First-principles data

| Formula | Space group | Functional | Result | observed |
|---|---|---|---|---|
| Ba2FeO3 | P1 | r2SCAN+U | density 5.69 g/cm³; energy above competing phases 159 meV/atom | - |
| Mo3SeS3 | #148 | r2SCAN+rVV10 | density 5.74 g/cm³; energy above competing phases 46 meV/atom; cohesive energy 5.03 eV/atom; states at Fermi level 0.58 per eV per atom | - |
| EuVO3 | Pnma | GGA-PBE | density 7.27 g/cm³; energy above competing phases -27 meV/atom; cohesive energy 6.11 eV/atom; states at Fermi level 1.08 per eV per atom | - |
| ZnP2O6 | #98 | GGA-PBE | density 1.44 g/cm³; energy above competing phases 49 meV/atom; cohesive energy 4.94 eV/atom | ZnP2O6 (amorphous): density = 2.88 g/cm³ (melt-quenched glass) |
| SrMnTc2O6 | #31 | r2SCAN+U | density 6.20 g/cm³ | - |
| PbSiO3 | #221 | r²SCAN | density 9.21 g/cm³; energy above competing phases 412 meV/atom; cohesive energy 5.16 eV/atom | PbSiO3 (phase not stated): density = 6.49 g/cm³ (given as specific gravity) |
| LaPtAl | #62 | GGA-PBEsol | density 9.46 g/cm³; states at Fermi level 0.53 per eV per atom | - |
| LiSrScF6 | #5 | r²SCAN | density 3.45 g/cm³; energy above competing phases 25 meV/atom; cohesive energy 5.41 eV/atom | - |
| Rb2Hg5S6 | F222 | r²SCAN | density 5.67 g/cm³; energy above competing phases 42 meV/atom; cohesive energy 2.18 eV/atom | - |
| Ca2MnN3 | #15 | GGA-PBE | density 2.59 g/cm³; energy above competing phases 158 meV/atom; cohesive energy 4.60 eV/atom | - |
| RbTaO3 | #99 | r²SCAN | density 6.44 g/cm³; energy above competing phases 25 meV/atom; cohesive energy 6.27 eV/atom | - |
| Ti2Rh6B | #123 | r²SCAN | density 9.89 g/cm³; energy above competing phases 77 meV/atom; cohesive energy 6.01 eV/atom; states at Fermi level 0.57 per eV per atom | - |
| Ra2SrWO6 | #12 | r²SCAN | density 8.30 g/cm³; cohesive energy 5.92 eV/atom | - |
| Hg2GeO4 | #70 | r2SCAN+rVV10 | density 8.90 g/cm³; energy above competing phases 18 meV/atom; cohesive energy 3.47 eV/atom | - |
| PrCo2Ge2 | #139 | GGA-PBE | density 7.92 g/cm³; energy above competing phases -51 meV/atom; states at Fermi level 0.68 per eV per atom | - |
| LiMn2AsO6 | #146 | r2SCAN+U | density 4.76 g/cm³ | - |